First-principles data

With r2SCAN with HSE06 band edges, we obtain for a boron dopant on a phosphorus site in Ga3AlP4 (#215) (chemically ordered alloy, growth conditions giving the lowest formation energy, Δμ(B) = -0.2 eV, Δμ(P) = -1.05 eV with respect to elemental B and P) (remark: not converged with the cell's size; not checked against measurements) a ΔE_f(q = 0) with the Fermi energy at the VBM of 3.24 eV.
Calculations on Ag on Sb's site in stibnite Sb2S3 (Pnma) (on the 4c site with 6 S neighbours at a mean 2.84 Å, in the growth that favours it most, with chemical potentials relative to the elements of -0.23 eV for Ag and -0.76 eV for Sb) with r2SCAN+rVV10 with HSE06 band edges (remark: a lower state may be missing; not checked against measurements) yield a ΔE_f(q = +2) with the Fermi energy at the VBM of 0.31 eV, a ΔE_f(q = 0) with the Fermi energy at the VBM of 1.00 eV, a ΔE_f(q = -2) with the Fermi energy at the VBM of 2.04 eV, a ΔE_f(q = -4) with the Fermi energy at the VBM of 5.32 eV and a formation energy ΔE_f with the Fermi level at the center of the bandgap of 0.21 eV.
With r2SCAN with HSE06 band edges, we obtain for Au on Al's site in InAl3P4 (P-43m) (an ordered alloy, in the growth that favours it most, with chemical potentials relative to the elements of -0.06 eV for Au and -1.24 eV for Al) (remark: the defect may not keep this charge in a larger cell; not checked against measurements) a ΔE_f(q = +3) with the Fermi energy at the VBM of 2.26 eV.
With r2SCAN with HSE06 band edges, we obtain for an interstitial nickel atom in hafnon (hafnium silicate) (best-case growth conditions for incorporation, μ_Ni = 0 eV with the elemental standard state as zero) (remark: a lower state may be missing; an unsure finite-size correction; not checked against measurements) a ΔE_f(q = +3) with the Fermi energy at the VBM of -4.11 eV and a ΔE_f(q = -4) with the Fermi energy at the VBM of 29.69 eV.
With r2SCAN+rVV10 with HSE06 band edges, we obtain for an interstitial manganese atom in rock-salt lead selenide (#225) (best-case growth conditions for incorporation, μ_Mn = -0.66 eV with the elemental standard state as zero) (remark: a lower state may be missing; not checked against measurements) a ΔE_f(q = +2) with the Fermi energy at the VBM of -0.01 eV and a formation energy ΔE_f with the Fermi level at the center of the bandgap of 0.71 eV.
With r2SCAN with HSE06 band edges, we obtain for Al on Mg's site in MgZnO2 (Pmc21) (an ordered alloy, in the growth that favours it most, with chemical potentials relative to the elements of -3.57 eV for Al and -2.66 eV for Mg) (remark: the host itself is unstable; the chemical potentials are unsure; not checked against measurements) a ΔE_f(q = +1) with the Fermi energy at the VBM of -3.09 eV and a formation energy ΔE_f with the Fermi level at the center of the bandgap of -1.16 eV.
With r2SCAN+rVV10 with HSE06 band edges + a hydrogenic model with r2SCAN's band mass, we obtain for a selenium dopant on an antimony site in indium antimonide (growth conditions chosen to minimise the dopant's formation energy, chemical potentials of -1.31 eV (Se) and -0.41 eV (Sb) referenced to the elements) (remark: an unsure finite-size correction; not checked against measurements) a ΔE_f(q = 0) with the Fermi energy at the VBM of 0.34 eV.
Calculations on an interstitial fluorine atom in BiSbTe3 (#10) (ordered alloy, at the chemical-potential limit that minimizes the defect formation energy, μ_F = -3.34 eV referenced to the element) with r2SCAN+rVV10 with HSE06 band edges (remark: an unsure finite-size correction; a lower state may be missing; not checked against measurements) yield a ΔE_f(q = +1) with the Fermi energy at the VBM of 1.24 eV, a ΔE_f(q = -1) with the Fermi energy at the VBM of 1.26 eV and a formation energy ΔE_f with the Fermi level at the center of the bandgap of 0.96 eV.
With r2SCAN+rVV10 with HSE06 band edges, we obtain for Pb on Ge's site in cristobalite-like GeSe2 (I-42d) (in the growth that favours it most, with chemical potentials relative to the elements of -1.36 eV for Pb and -0.9 eV for Ge) (remark: not checked against measurements) a ΔE_f(q = +2) with the Fermi energy at the VBM of 1.41 eV, a ΔE_f(q = +1) with the Fermi energy at the VBM of 1.58 eV, a ΔE_f(q = 0) with the Fermi energy at the VBM of 1.18 eV, a ΔE_f(q = -1) with the Fermi energy at the VBM of 2.75 eV, a ΔE_f(q = -2) with the Fermi energy at the VBM of 4.31 eV and a formation energy ΔE_f with the Fermi level at the center of the bandgap of 1.18 eV.
Calculations on a cerium dopant on a titanium site in cubic STO (growth conditions chosen to minimise the dopant's formation energy, chemical potentials of -4.6 eV (Ce) and -4.5 eV (Ti) referenced to the elements) with r2SCAN with HSE06 band edges (remark: not checked against measurements) yield a ΔE_f(q = 0) with the Fermi energy at the VBM of 1.91 eV and a formation energy ΔE_f with the Fermi level at the center of the bandgap of 1.91 eV.
Calculations on a platinum dopant on a gallium site in GaAl7N8 (#8) (chemically ordered alloy, growth conditions giving the lowest formation energy, Δμ(Pt) = -1.36 eV, Δμ(Ga) = -0.27 eV with respect to elemental Pt and Ga) with r2SCAN with HSE06 band edges (remark: an unsure finite-size correction; not checked against measurements) yield a ΔE_f(q = +3) with the Fermi energy at the VBM of 4.36 eV and a ΔE_f(q = -3) with the Fermi energy at the VBM of 17.92 eV.
Calculations on a boron dopant on a zirconium site in zircon (ZrSiO4) (growth conditions chosen to minimise the dopant's formation energy, chemical potentials of -4.7 eV (B) and -9.29 eV (Zr) referenced to the elements) with r2SCAN with HSE06 band edges + a polaron self-interaction correction (remark: not checked against measurements) yield a ΔE_f(q = 0) with the Fermi energy at the VBM of 5.30 eV.
With r2SCAN with HSE06 band edges, we obtain for C on Cu's site in Cu2O (Pn-3m) (with chemical potentials relative to the elements of 0 eV for C and 0 eV for Cu) (remark: not checked against measurements) a ΔE_f(q = -1) with the Fermi energy at the VBM of 3.94 eV and a formation energy ΔE_f with the Fermi level at the center of the bandgap of 2.92 eV.
With r2SCAN with HSE06 band edges, we obtain for an interstitial chromium atom in fluorite calcium fluoride (best-case growth conditions for incorporation, μ_Cr = 0 eV with the elemental standard state as zero) (remark: a lower state may be missing; an unsure finite-size correction; not checked against measurements) a ΔE_f(q = +4) with the Fermi energy at the VBM of -11.14 eV, a ΔE_f(q = +3) with the Fermi energy at the VBM of -10.75 eV, a ΔE_f(q = +2) with the Fermi energy at the VBM of -7.42 eV, a ΔE_f(q = -4) with the Fermi energy at the VBM of 41.59 eV and a formation energy ΔE_f with the Fermi level at the center of the bandgap of 2.02 eV.
Calculations on a cadmium dopant on an aluminum site in zinc-blende aluminum phosphide (#216) (growth conditions chosen to minimise the dopant's formation energy, chemical potentials of -0.07 eV (Cd) and -1.23 eV (Al) referenced to the elements) with r2SCAN with HSE06 band edges + a polaron self-interaction correction (remark: not checked against measurements) yield a ΔE_f(q = 0) with the Fermi energy at the VBM of 1.23 eV.
With r2SCAN with HSE06 band edges, we obtain for interstitial Ar in MgZn7Se8 (F-43m) (an ordered alloy, in the growth that favours it most, with chemical potentials relative to the elements of 0 eV for Ar) (remark: a lower state may be missing; not checked against measurements) a ΔE_f(q = 0) with the Fermi energy at the VBM of 3.60 eV and a formation energy ΔE_f with the Fermi level at the center of the bandgap of 3.60 eV.
With r2SCAN with HSE06 band edges + a hydrogenic model with r2SCAN's band mass, we obtain for an interstitial lithium atom in Al8SbAs7 (#216) (ordered alloy, at the chemical-potential limit that minimizes the defect formation energy, μ_Li = -0.84 eV referenced to the element) (remark: a lower state may be missing; not checked against measurements) a ΔE_f(q = 0) with the Fermi energy at the VBM of 1.06 eV.
Calculations on Sb on S's site in galena (PbS) (Fm-3m) (in the growth that favours it most, with chemical potentials relative to the elements of 0 eV for Sb and -1.26 eV for S) with r2SCAN+rVV10 with HSE06 band edges + a hydrogenic model with r2SCAN's band mass (remark: not checked against measurements) yield a ΔE_f(q = 0) with the Fermi energy at the VBM of 1.11 eV.
With r2SCAN+rVV10 with HSE06 band edges, we obtain for Mn on Al's site in Al2SbAs (P-4m2) (an ordered alloy, in the growth that favours it most, with chemical potentials relative to the elements of -0.43 eV for Mn and -0.3 eV for Al) (remark: not checked against measurements) a ΔE_f(q = 0) with the Fermi energy at the VBM of 1.03 eV, a ΔE_f(q = -1) with the Fermi energy at the VBM of 1.61 eV and a formation energy ΔE_f with the Fermi level at the center of the bandgap of 0.95 eV.
Calculations on an interstitial silver atom in Ge4Se3S (#2) (ordered alloy, at the chemical-potential limit that minimizes the defect formation energy, μ_Ag = 0 eV referenced to the element) with r2SCAN+rVV10 with HSE06 band edges (remark: a lower state may be missing; the defect may not keep this charge in a larger cell; not checked against measurements) yield a ΔE_f(q = +3) with the Fermi energy at the VBM of 0.99 eV and a ΔE_f(q = +2) with the Fermi energy at the VBM of 0.65 eV.
Calculations on a sodium dopant on a gallium site in GaAl3P4 (#215) (chemically ordered alloy, growth conditions giving the lowest formation energy, Δμ(Na) = -0.71 eV, Δμ(Ga) = -0.74 eV with respect to elemental Na and Ga) with r2SCAN with HSE06 band edges + a polaron self-interaction correction (remark: not checked against measurements) yield a ΔE_f(q = -1) with the Fermi energy at the VBM of 3.93 eV.
With HSE06, we obtain for a palladium dopant on a zirconium site in HZO (#4) (atomically ordered alloy, each species in equilibrium with its pure elemental phase) (remark: a hybrid suits this metal reservoir poorly; not checked against measurements) a ΔE_f(q = -3) with the Fermi energy at the VBM of 19.64 eV and a ΔE_f(q = -4) with the Fermi energy at the VBM of 24.05 eV.
With r2SCAN with HSE06 band edges, we obtain for a rhenium dopant on a hafnium site in hafnia (#29) (growth conditions chosen to minimise the dopant's formation energy, chemical potentials of 0 eV (Re) and -6.41 eV (Hf) referenced to the elements) (remark: an unsure finite-size correction; not checked against measurements) a ΔE_f(q = -5) with the Fermi energy at the VBM of 25.51 eV.
Calculations on an interstitial silicon atom in Al7BN8 (#8) (atomically ordered alloy, each species in equilibrium with its pure elemental phase) with HSE06 (remark: a lower state may be missing; the guest may have taken a host atom's site; not converged with the cell's size; not checked against measurements) yield a ΔE_f(q = +4) with the Fermi energy at the VBM of -7.13 eV.